First-principles data

1. BaPb3Mg2F12 (No. 38): PBEsol (remark: doubtful: the cell and its end members may not have kept one structure) excess enthalpy over a mechanical mixture of I4/mmm Ba2MgF6 and I4/mmm Pb2MgF6 -10.97 meV per atom
2. Ba3PbMg2F12 (No. 38): LDA (remark: doubtful: it includes the strain energy of another functional's geometry) excess enthalpy over a mechanical mixture of I4/mmm Ba2MgF6 and I4/mmm Pb2MgF6 -12.22 meV per atom